Calculated properties

| Compound | Space group | Case | Method | Remark | Result |
|---|---|---|---|---|---|
| nonpolar layered hexagonal AlN with its layers held flat and calcium substituting for 8.33% of the cations and oxygen for 8.33% of the anions | - | stress-free, one quasi-random Al44Ca4N44O4 cell | r²SCAN+rVV10 | - | ECN of Al 4.5; mean Al bond length 1.942 Å; ECN of Ca 4.9; mean Ca bond length 2.220 Å; ECN of N 4.4; mean N bond length 1.953 Å |
| gaseous IrMeCl⁻ | - | singlet, rearranged, anion of: chloro(methyl)iridium | PBE0-D3(BJ)//ωB97X-D3(BJ) | a ground state's spin is unsure | singlet–triplet electronic energy gap (E_T − E_S) 0.08 eV |
| In3AlAs4 | P-43m | Mg substituting for In, an ordered alloy, in the growth that favours it most, with chemical potentials relative to the elements of -1.26 eV for Mg and -0.66 eV for In | r²SCAN+rVV10 with HSE06 band edges + a hydrogenic model with r²SCAN's band mass | not checked against measurements | formation energy E_f of the defect with charge 0 for a Fermi level at the top of the valence band 0.96 eV |
| amorphous HfO2 with 6.7 OH groups/nm² | - | O atom (bonded to H and C, and to Hf of the surface) of intact adsorbed EtOH, coverage 0.84 per nm² | r²SCAN ΔSCF on r²SCAN+rVV10 geometries | its lab check passed, but had no case like this; one small patch, and a learned potential made the glass | BE(O 1s) relative to E_vac of the surface prior to adsorption (single-line experimental calibration) 538.05 eV; XPS chemical shift of O 1s from the substrate component 3.70 eV; initial-state contribution to the substrate-referenced oxygen 1s binding-energy shift 2.22 eV; O 1s final-state shift vs. the substrate line 1.48 eV |
| gaseous Co(MeCp)H⁻ | - | triplet, anion of: hydrido(methylcyclopentadienyl)cobalt | ωB97X-D3(BJ) | - | ZPE 3.106 eV |
| YAlSi | Cmcm | r2SCAN structure, axes a < c < b | HSE06 hybrid DFT | - | ρλ along the a axis at constant λ 13.2 ×10⁻¹⁶ Ω m²; product of bulk resistivity and electron mean free path for current along b, with constant mean free path 33.8 ×10⁻¹⁶ Ω m²; product of bulk resistivity and electron mean free path for current along c, with constant mean free path 21.0 ×10⁻¹⁶ Ω m²; resistivity-mean free path product ρλ in the constant-λ approximation (from the orientationally averaged conductivity) 19.6 ×10⁻¹⁶ Ω m² |
| In-Ga-Zn oxide (amorphous, 2:2:1 metal atomic ratio) | - | O atom (bonded to 2 In and 1 Ga at 1.92 to 2.17 Å), defect-free, quenched sample 6 | r2SCAN meta-GGA | such values missed their lab check; a learned potential made the glass | ¹⁷O quadrupolar coupling constant C_Q 4.86 MHz; electric field gradient asymmetry parameter 0.58 |
| InH2⁻ + NH2 channel of dissociative attachment to InH2(NH2) in the gas phase | - | - | CCSD(T)//ωB97X-D3(BJ) | not checked against measurements | thermochemical onset at 0 K 1.91 eV |
| lithium- and silicon-codoped wurtzite AlN, with 8.33% and 16.7% of cation sites occupied, respectively | - | stress-free, one quasi-random Al36Si8Li4N48 cell, single domain | HSE06 hybrid DFT | the same calculation in r2SCAN+rVV10 missed its lab check | piezoelectric modulus d33 4.9 pm/V; piezoelectric modulus d31 -2.0 pm/V; piezoelectric modulus d15 -2.6 pm/V; d33,f piezo coefficient of a clamped thin film (c-axis direction) 3.81 pm/V |
| rocksalt-structured GaN with 4.17% of its cation sites taken by Zn and 4.17% by Ti | - | stress-free, one quasi-random Ga44Zn2Ti2N48 cell | DFT (PBEsol) | the same calculation in HSE06 missed its lab check | computed band-gap energy (counting any defect levels) 0.55 eV |
| monoclinic (P21/c) Hf0.75Zr0.25O2 with La on 12.5% of the cation sites and compensating vacancies on 3.12% of the O sites | - | stress-free, one quasi-random Hf21Zr7La4O62 cell | DFT-LDA | - | mean static dielectric constant at fixed strain 18.9; lowest principal clamped static permittivity ε^S 16.3; intermediate principal static dielectric constant (strain-clamped) 19.4; greatest principal value of the static relative permittivity tensor at zero strain change 20.9 |
| amorphous ternary oxide containing indium and zinc in a mole ratio of 1 to 2 | - | O atom (neighbours Zn at 2.02 Å (which has 4 O), Zn at 2.03 Å (4 O), In at 2.08 Å (4 O), In at 2.29 Å (6 O); 5.34 Å from the defect) at an O vacancy (charge +1; the missing O was bonded to 2 In and 2 Zn; nearest metals Zn at 2.1 Å, Zn at 2.2 Å, In at 2.3 Å, In at 2.6 Å and Zn at 3.3 Å) | HSE06 on r²SCAN geometries | not checked against measurements; a learned potential made the glass; it may ionize in a larger cell; this form is never the stable one in HSE06 | ¹⁷O isotropic hfcc -41.0 MHz; ¹⁷O hyperfine coupling A_xx (smallest-magnitude principal value) -30.4 MHz; principal ¹⁷O HFCC (middle in magnitude) -30.7 MHz; largest-magnitude principal value of the ¹⁷O hyperfine tensor -61.8 MHz |
| the gas-phase ion-pair formation e⁻ + SiH2(NEt2)2 → SiH(NEt2)2⁺ + H⁻ + e⁻ | - | - | ωB97M-V//ωB97X-D3(BJ) | not checked against measurements | thermochemical onset at 0 K 8.32 eV |
| carbon interstitial at the Σ75 asymmetric grain boundary (3 -4 0)/(2 -11 10) in face-centered cubic rhodium, misorientation angle 52.2° | - | site ranked 100 of 141 from the most stable by a learned potential, 0.92 solute atoms per nm² | r²SCAN + Landauer transport | this method missed its lab check on pure metals' clean boundaries; it moved off that site as it relaxed | RA_doped − RA_clean 0.011 fΩ m²; resistance–area product (RA) 0.425 fΩ m²; mean reflection coefficient for electrons arriving from the (3 -4 0) grain 50.0 %; mean reflection coefficient for electrons arriving from the (2 -11 10) grain 49.5 %; ballistic Landauer conductance per unit area 1.171 ×10¹⁵ S/m² |
| the gas-phase reaction Al(CH3CH(CH3)O)I2 → Al(CH3)I2 + CH3CHO | - | - | ωB97M-V//PBE0-D3(BJ) | not checked against measurements | reaction enthalpy at 298 K 160.1 kJ mol⁻¹ |
| cobalt metal | Fm-3m | unsupported 0.52-nm-thick nanosheet with (100) faces, made, 3 atomic layers | RPBE on rescaled PBEsol geometries | - | electronic density of states at the Fermi energy, N(E_F) 1.76 states/(eV atom) |
| splitting of adsorbed CH3CH2CH2 into adsorbed CH3CHCH2 and one hydrogen adatom on the nitrogen-terminated (10-11) plane of epsilon-phase TaN | - | - | rev-vdW-DF2 | - | transition-state C–H bond length for the bond being broken 1.47 Å; transition-state imaginary-mode wavenumber with immobile slab atoms, sign dropped 532 cm-1; Bader charge on the adsorbate in the transition state (net) -0.46 e; ΔE_ZPE‡ for the forward reaction -0.13 eV |
| clean W(110) | - | reaction HCOOH → CHO2* + H* (by C-H scission), 1.13 nm² cell | RPBE//r²SCAN+rVV10 | not checked against measurements | final-state energy with products adsorbed, relative to reactants at infinite separation -1.23 eV |
| the gas-phase dissociative electron attachment e⁻ + AgCl(NH3) → AgCl⁻ + NH3 | - | - | ωB97M-V//ωB97X-D3(BJ) | not checked against measurements | thermochemical onset at 0 K -0.22 eV |
| gas-phase dissociative ionization e⁻ + SnMe(NH2)2 → SnMe(NH2)⁺ + NH2 + 2 e⁻ | - | - | r²SCAN-D4//ωB97X-D3(BJ) | not checked against measurements | thermochemical onset at 0 K 9.52 eV |
| indium gallium zinc oxide | P2/m | native O interstitial, with its cations ordered, in its lowest form at each charge | HSE06 hybrid DFT | not checked against measurements | shift of the defect formation energy on -1.5% hydrostatic volume change, q = -2, Fermi level pinned at the valence band maximum 92 meV; shift of the defect formation energy on +1.5% hydrostatic volume change, q = -2, Fermi level pinned at the valence band maximum -100 meV; ΔE_form (-2% biaxial strain, (001) plane, q = -2, E_F at VBM) 500 meV; ΔE_form (+2% biaxial strain, (001) plane, q = -2, E_F at VBM) -590 meV; formation energy change ΔE_form at the VBM for defect charge -2 (uniaxial stress ∥ [100], -1% strain) 59 meV; formation energy change ΔE_form at the VBM for defect charge -2 (uniaxial stress ∥ [100], +1% strain) -60 meV |
| Si–H bond-breaking reaction of Si(OSiH3)3–H, a cluster model for native SiO_x on Si, with OH⁻(aq) | - | 3 further explicit waters, etchant at 1 mol/L, associative path | ωB97M-V/SMD//B3LYP-D4 | this method missed its lab check | gas-phase electronic energy component of the Gibbs free energy of activation at 25 °C -66.8 kJ mol⁻¹; continuum solvation correction ΔΔG_solv to the free-energy barrier at 25 °C 47.7 kJ mol⁻¹; zero-point energy contribution to the Gibbs free energy of activation at 25 °C 6.1 kJ mol⁻¹; thermal enthalpy component of the free energy barrier at 25 °C -1.6 kJ mol⁻¹; entropic barrier −TΔS‡ at 25 °C 60.8 kJ mol⁻¹ |
| Co_4 on NH-terminated TiN(111), NH filling every site of the next N layer | - | lowest form found, unreacted with the surface | r²SCAN+rVV10 | this method missed its lab check; an idealized termination | binding energy per atom relative to isolated adatoms (positive = bound) 0.20 eV; adatom detachment energy (one atom, final state an isolated adatom) -0.23 eV; per-atom atomisation energy of the adsorbed cluster into gas-phase atoms, leaving the clean slab 3.23 eV |
| the gas-phase ion-pair formation e⁻ + CHCl=CHCl → CHClCCl⁺ + H⁻ + e⁻ | - | parent molecule: (Z)-1,2-dichloroethylene | B2GP-PLYP-D3(BJ)//ωB97X-D3(BJ) | not checked against measurements | thermochemical onset at 0 K 12.71 eV |